DFT results

When a neutral B atom on Ge's site in clean Ge(001)-2×1, strained by −3.0% in its plane (1.20 nm² cell) is calculated with r²SCAN+rVV10, the average boron–host bond length in the first atomic layer of the surface is 2.07 angstrom, the ⟨d(B–host)⟩ for B in atomic layer 2 is 2.11 angstrom, the mean length of the B atom's bonds to the host (in the third atomic layer (between the dimer rows)) is 2.12 Å, the mean length of the B atom's bonds to the host (in the third atomic layer (under a dimer row)) is 2.09 Å, the mean length of the B atom's bonds to the host (in the fourth atomic layer (between the dimer rows)) is 2.13 Å and the mean length of the B atom's bonds to the host (in the fourth atomic layer (under a dimer row)) is 2.09 Å.

We ran RPBE ΔSCF on r²SCAN+rVV10 geometries on a surface W atom (bonded to 10 W, and to Si and Cl of the adsorbate; 0.1 Å above the adsorbate-free surface's top heavy atom) beside reacted Si(nPr)Cl3 (split into C3H7Si (on W) and 3 × Cl (on W)) on adsorbate-free W (110) facet (coverage 0.88 per nm²) (remark: its lab check passed, but had no case like this; other products may be lower) and found that its EB(W 4f7/2) (EF = 0, calibrated to one experimental line) is 31.24 eV and its EB(W 4f7/2) − EB(substrate W 4f7/2) is -0.15 eV.

When atomic Cl adsorbate/Al3Sc(111) (mixed Al/Sc termination) is calculated with r²SCAN+rVV10//rev-vdW-DF2 (remark: the same calculation in rev-vdW-DF2 missed its lab check), the energy of adsorption (negative = exothermic) is -4.07 eV and the formation energy (reference species: HCl(g), H2(g)) is -1.80 eV.

We ran HSE06//r²SCAN+rVV10 on a β-Si3N4(0001) slab functionalized with F (6.0 nm⁻²) and NH (6.0 nm⁻²), with HF subsequently adsorbed at 4.0 nm⁻² (1.50 nm² cell) (remark: a rebuilt layer, which a real surface needn't reach) and found that its VBM of the upper half of the slab vs. vacuum is -7.14 eV and its E_CBM − E_vac for the slab's top half is -1.19 eV.

When the reaction [Ti(OH)4(H2O)2] + C10H16N2O8 ⇌ [Ti(C10H12N2O8)(H2O)] + 5 H2O in aqueous solution (ligand, in any protonation state: ethylenediaminetetraacetate) is calculated with LC-ωPBE-D3(BJ)/SMD//B3LYP-D4 with no outer waters (remark: not checked against measurements, and ωB97M-V/SMD's mean absolute error on binding constants is 8.1 log units), the decimal logarithm of the equilibrium constant K at 25 °C is 30.3.

When the band of the rock of CH3 bonded to N (the 3rd highest in wavenumber of 3 such; 2 modes per cell) at the reacting site after the step SiMe3(NMe2) → SiMe3* + NMe2* on clean (100) face of silicon with p(2×2)-ordered buckled dimers (1.2 nm² cell) is calculated with r²SCAN+rVV10 (remark: the product may have lower forms), the ω_harm (intensity-weighted mean) is 1082 cm⁻¹ and the harmonic frequency of the deuterated isotopologue (D replacing H) is 834 cm⁻¹.

When Pd_C in C [No. 227] (with the pure elements as reservoirs) is calculated with r²SCAN with HSE06 band edges (remark: not converged with the cell's size; not checked against measurements), the ΔHf (EF = E_VBM + Eg/2) is 12.15 eV and the equilibrium charge state for a mid-gap Fermi level is 0.00 e.

We ran PBEsol on polar orthorhombic (Pca21) ZrO2 with Ce on 12.5% of the cation sites, with the dopants filling adjacent cation planes in turn, normal to the polar phase's c axis (stress-free, Zr28Ce4O64 cell) (remark: not checked against measurements) and found that its B_VRH is 206 GPa and its shear modulus (Voigt–Reuss–Hill average) is 93 GPa.

When the band of the antisymmetric Si-C stretch of CH3 bonded to Si (mixed with the skeletal bend at Si bonded to two C and two O; rock of CH3 bonded to Si; one mode per cell) at the reacting site after the step O-H* + O-SiMe2(NMe2)* → (O)2SiMe2* + HNMe2 (earlier: SiMe2(NMe2)2 binds at O-H and loses NMe2 as HNMe2) on SiO2 (amorphous, surface OH: 4.1 nm⁻²) (1.5 nm² cell) is calculated with PBEsol (remark: one small patch, and a learned potential made the glass; the product may have lower forms), the average bond length for the stretching mode is 1.850 angstrom.

When a single F-for-Ni substitution 4.3 Å under the terminating Al plane of NiAl(100) (F relaxes off the site) is calculated with rev-vdW-DF2, the vertical offset of F above the highest atoms of the clean substrate is -3.51 angstrom, the F off-centering distance is 0.86 angstrom, the d_min(F–Al) is 1.93 angstrom, the net charge on fluorine (Bader partitioning) is -1.05 e and the maximum relaxation distance of any host atom is 0.57 angstrom.

We ran transition-state theory on CCSD(T)//PBE0-D3(BJ) on the gas-phase reaction MoCp(allyl)(CO)2 + NH3 → MoCp(NH2)(CO)2 + propene (remark: not checked against measurements; the barrier from the reactants' complex may be much higher) and found that its log10 of the rate per molecule in s⁻¹ at a co-reactant partial pressure of 100 Pa and 200 °C is -12.1, its log10 of the rate per molecule in s⁻¹ at a co-reactant partial pressure of 100 Pa and 300 °C is -9.5 and its log10 of the rate per molecule in s⁻¹ at a co-reactant partial pressure of 100 Pa and 400 °C is -7.7.

When polar orthorhombic (Pca21) Hf0.5Zr0.5O2 with Ca on 3.12% of the cation sites, compensating vacancies on 1.56% of the O sites and uncompensated vacancies on 1.56% of the O sites (stress-free, one quasi-random Zr16Hf15CaO62 cell, uniform polarization reversal with oxygen crossing the cation planes, through Pbcm) is calculated with r²SCAN (remark: the same calculation in r2SCAN+rVV10 missed its lab check; real films switch at far lower fields), the Ec (intrinsic, max. path slope, forward) is 17.8 MV/cm and the Ec (intrinsic, max. path slope, backward) is 17.0 MV/cm.

We ran r²SCAN+rVV10 on silicon-doped wurtzite Al0.75Sc0.25N (12.5% of the cation sites) with 4.17% compensating cation vacancies (stress-free, one quasi-random Al28Sc12Si6N48 cell) and found that its mean Al charge state from Bader partitioning, positive for electron loss is 2.50 e, its mean Si charge state from Bader partitioning, positive for electron loss is 3.14 e, its mean Sc charge state from Bader partitioning, positive for electron loss is 1.89 e and its mean N charge state from Bader partitioning, positive for electron loss is -2.32 e.

We ran rev-vdW-DF2 on r²SCAN+rVV10 geometries on a lone titanium (Ti) atom on free-standing monolayer hexagonal BN with a single B vacancy whose 3 surrounding atoms are O-substituted (remark: the same calculation in r2SCAN+rVV10 missed its lab check) and found that its binding energy at the global-minimum site with respect to the free atom, positive if bound is 1.68 eV, its ETS (through-sheet penetration, free atom = 0) is 0.47 eV, its ΔE at the most stable site, relative to an adatom on the defect-free sheet is -0.77 eV and its relative energy of the pass-through transition state (zero: adatom on pristine sheet) is 1.38 eV.

We ran LAK on r²SCAN geometries on a Ga atom (bonded to 4 O at 1.80 to 1.89 Å) in amorphous In-Ga-Zn oxide (In:Ga:Zn = 1:1:2) (defect-free, quenched sample 3) (remark: such values missed their lab check; a learned potential made the glass) and found that its ⁷¹Ga C_Q is 16.4 MHz.

When wurtzite GaN with Ca on 8.33% of the cation sites and Si on 8.33% of the cation sites ((0001) film at -2% biaxial strain, one quasi-random Ga40Ca4Si4N48 cell) is calculated with LDA (remark: not checked against measurements), the unit-cell parameter a is 3.113 angstrom and the unit-cell dimension along the c axis is 5.238 angstrom.

When the gas-phase ion-pair formation e⁻ + GeMe3Et → GeMe2Et⁺ + CH3⁻ + e⁻ is calculated with ωB97M-V//ωB97X-D3(BJ) (remark: not checked against measurements), the 0 K thermochemical limit for the reaction is 9.54 eV.

We ran ωB97M-V/SMD//B3LYP-D4 on Si–Si bond cleavage in the SiGe cluster model SiH(GeH3)(SiH3)-SiH3 by F⁻ in aqueous solution (3 further explicit waters, etchant at 1 mol/L, associative path) (remark: this method missed its lab check; no saddle was found, so a constrained structure stands in for it) and found that its TS2 electronic energy referenced to the free reactants (Si-Si bond-breaking step) is 48.2 kJ mol⁻¹.

When single Ta atom on freestanding pristine monolayer HfSe2 in the 1T phase (where it lands) is calculated with r²SCAN+rVV10, the Bader partial charge of tantalum is 0.90 e, the Hirshfeld magnetic moment of Ta is 0.40 Bohr magnetons, the total magnetization is 1 Bohr magnetons, the nearest-neighbor Ta–Se distance is 2.44 angstrom and the nearest-neighbor Ta–Hf distance is 2.96 angstrom.

When the gas-phase reaction HfCpEt3 → HfCpEt2 + Et is calculated with a collision-limit estimate on ωB97M(2)//PBE0-D3(BJ) (remark: not checked against measurements), the upper-bound log10 k(p→∞) at 200 °C, with k in s⁻¹ is -14.3, the upper-bound log10 k(p→∞) at 300 °C, with k in s⁻¹ is -8.3 and the upper-bound log10 k(p→∞) at 400 °C, with k in s⁻¹ is -4.2.

We ran r²SCAN-D4//ωB97X-D3(BJ) on the production of OH⁻ plus CoF2 by dissociative attachment of a free electron to vapor-phase CoF2(OH) (remark: not checked against measurements) and found that its 0 K thermochemical limit for the reaction is 1.11 eV.

We ran r²SCAN + T-matrix and Boltzmann transport on Pd_Al in corundum (Al2O3) (charge +1, no free-carrier scattering, 1e20 defects/cm³) (remark: this method missed its lab check on dopants that give free carriers) and found that its mean inverse phonon lifetime at 2 THz from the defect mass difference alone is 0.80 ns⁻¹, its mean inverse phonon lifetime at 3 THz from the defect mass difference alone is 6.5 ns⁻¹, its mean inverse phonon lifetime at 4 THz from the defect mass difference alone is 50 ns⁻¹, its mean inverse phonon lifetime at 6 THz from the defect mass difference alone is 190 ns⁻¹, its mean inverse phonon lifetime at 8 THz from the defect mass difference alone is 81 ns⁻¹ and its mean inverse phonon lifetime at 12 THz from the defect mass difference alone is 42 ns⁻¹.

We ran r²SCAN on a freestanding 0.84-nm-thick (001)-oriented thin film of NiSi [No. 62] (12 atomic layers, both faces Si-terminated and cut 0.59 Å above the next Ni layer, with 5.9 O atoms/nm² adsorbed in an ordered layer on the top face) and found that its Fermi-level DOS normalized per conductor atom is 0.359 states/(eV atom).

We ran r²SCAN ΔSCF on a Ga atom (neighbours O at 1.82, 1.82 and 1.83 Å; H at 1.63 Å; nearest metal Zn at 2.66 Å; 1.63 Å from the defect) at interstitial H (charge -1; as H on metal; nearest metals Ga at 1.6 Å, Zn at 1.7 Å, In at 3.3 Å, Ga at 3.4 Å and In at 3.4 Å) in low-density non-crystalline InGaZnO4 (mass density 5.24 g/cm³) (remark: not checked against measurements; a learned potential made the glass; usually not the lowest form at this charge; without the cell's charged background, about 0.2 eV higher per unit of positive charge) and found that its ΔEB(Ga 2p) with respect to the pristine-film Ga average is -0.04 eV.